DFT results

non-crystalline In-Zn oxide of metal composition In:Zn = 5:1, In atom (with a share of the trapped electrons; neighbours O at 2.09, 2.11, 2.16 and 2.19 Å; nearest metal Zn at 2.98 Å; 2.12 Å from the defect) at an O vacancy (charge 0; the missing O was bonded to 3 In and 1 Zn; nearest metals In at 2.1 Å, Zn at 2.1 Å, In at 2.1 Å, In at 2.4 Å and In at 3.8 Å)
functional: DFT (r2SCAN)
remark: a learned potential made the glass; it may ionize in a larger cell
sphere-projected s population difference for the same atom (defective minus defect-free): 0.07

cubic InP [F-43m], v_P–Mg_In complex, charge +1, spin 1/2, about C3v symmetry, nucleus: In with 3 P at 2.52 Å, with the most spin, mean of 3 alike
functional: r2SCAN on HSE06 geometries
remark: this charge is never the stable one; the isotropic part lacks core polarization; in a test radical the isotropic part was over 25% off the all-electron value
Fermi contact hyperfine parameter a of ¹¹⁵In: 193 MHz
¹¹⁵In dipolar hyperfine coupling T (A∥ = A_iso + 2T): 51.1 MHz

wurtzite AlN, v_N–Si_Al complex, M_tot = 0 μ_B at q = +2, M_tot = 1 μ_B at q = +1
functional: DD-r2SCAN + one-dimensional multiphonon theory with HSE06 coupling
remark: the pair isn't bound at some charges; from an extrapolated curve; other routes probably dominate; such values missed their lab check badly, and real capture can be far faster
direct non-radiative multiphonon capture cross-section for electrons at 300 K, defect initially in charge state +2: 2.1e-22 cm²

Zn at the coherent Cu(111)–2 ML h-BN interface, area per solute 0.66 nm², supercell with 1:1 surface cells, rotation angle 0°, in-plane strains in BN of 0.7% and 0.7%
functional: rev-vdW-DF2
remark: not checked against measurements; an idealized interface, with no sites tried inside the BN
segregation energy at the preferred site with respect to the substitutional position in bulk Cu (negative = exothermic): -0.19 eV

C on N's site with added H near the interface of Si3N4 on the polar faces of GaN, at a depth of 1.4 Å in GaN, measured from interface 1 between its Ga face (0001) and Si3N4
functional: hybrid DFT (HSE06)
remark: one site in one model; shallow levels aren't counted; its depth differs with its charge
equilibrium defect charge state across the full band gap of GaN: 0.00 e

amorphous In-Ga oxide (In:Ga = 2:1), O atom (neighbours Ga at 1.86 Å (which has 4 O), Ga at 1.88 Å (4 O), In at 2.08 Å (5 O); 1.87 Å from the defect) at an O vacancy (charge +2; the missing O was bonded to 3 In and 1 Ga; nearest metals Ga at 2.1 Å, In at 2.4 Å, In at 2.6 Å, Ga at 3.2 Å and In at 3.3 Å), 1 eV broadening, energy scale calibrated to ZnO's measured peak
functional: r2SCAN with half a core hole
remark: such values missed their lab check; a learned potential made the glass
X-ray absorption onset E_onset at the O K edge (0.25 Mb criterion): 532.58 eV
center of gravity of the O K-edge absorption from 528 to 548 eV: 539.14 eV
location of the 1st of 2 maxima in the O K-edge absorption cross-section: 536.2 eV
hν at the 2nd of 2 O K-edge absorption maxima: 546.0 eV

Si(111), with one H on each top Si atom, after 5.2 exchanges per nm² of H for Cl, one impact of a neutral 50 eV Ar atom, incident along the normal, on a line that passes 1.16 Å from Cl 2.0 Å above the top and 1.16 Å from Si 0.1 Å below the top, slab at 0 K, at the moment of the greatest force on the projectile
functional: PBEsol on r2SCAN geometries
remark: not checked against measurements; one trajectory, not a mean
potential energy referenced to the undisturbed surface and a distant projectile: 12.56 eV

NbC [Fm-3m], (111) surface, 15.5 Å slab, with a stepped cut in a cell of 6.34 × 6.34 Å at 60°
functional: DFT (r2SCAN)
remark: r2SCAN probably overstates the clean faces' magnetism; may depend on the slab's thickness
electron work function (the lower of its 2 distinct values): 4.7 eV

reaction Si3H8* + Cl* → SiH3SiH2SiH2* + HCl* on Si-terminated MnP-type RhSi(011) (axes b < a < c) precovered with 7.6 Cl per nm², A = 1.58 nm²
functional: optB88-vdW//rev-vdW-DF2
remark: the same calculation in rev-vdW-DF2 missed its lab check on clean surfaces' barriers; the layer rearranges into a higher form than its reference, and a lower one may exist; it binds differently on the clean surface; the clean surface's value is doubtful
ΔE_a,app (covered − clean), with gas-phase reference states: 1.49 eV

amorphous SiO2 with 4.1 OH/nm², band of the bend of OH bonded to Si (mixed with the motion of the slab's own bonds; the lower in wavenumber of 2 such; one mode per cell) at the reacting site before the step O-H* + SiCl4 → O-SiCl3* + HCl, simulation cell of 1.5 nm²
functional: r2SCAN+rVV10
remark: such values missed their lab check in r2SCAN+rVV10; one small patch, and a learned potential made the glass; less sure, as it couples to atoms that were held
harmonic vibrational wavenumber ν̃: 830 cm⁻¹

non-crystalline Ga-Zn oxide of metal composition Ga:Zn = 1:1, Zn atom (bonded to 5 O; 2.66 Å from the defect) at an O vacancy holding two H (charge 0; as two H on metals; the missing O was bonded to 2 Ga and 1 Zn; nearest metals Ga at 1.8 Å, Ga at 1.9 Å, Zn at 2.4 Å, Zn at 2.6 Å and Ga at 3.4 Å)
functional: DFT (r2SCAN)
remark: not checked against measurements; a learned potential made the glass; includes a lasting rearrangement of the glass; with the core hole its sign may differ
Zn 1s XPS binding energy shift (initial-state approximation) referenced to the mean of all Zn sites in the defect-free film: 0.03 eV
initial-state chemical shift of the Zn 1s XPS binding energy from the same atom's defect-free value: 0.15 eV

bixbyite In2O3 [Ia-3], Mo_In–Al_In complex, lowest-energy configuration for each charge state
functional: hybrid DFT (HSE06)
remark: the supercell may bias an open shell's anisotropy; not checked against measurements
P_min (q = +2, E_F at VBM), lowest principal value of the elastic dipole tensor P_ij (P > 0 for expansion): -16.6 eV
P_2 (principal elastic dipole components ordered P_1 ≤ P_2 ≤ P_3, positive = expansive), q = +2, E_F = E_VBM: -11.7 eV
P_1 in the +2 charge state for E_F = E_v (elastic dipole principal values ordered P_1 ≥ P_2 ≥ P_3, positive for dilatation of the crystal): -10.2 eV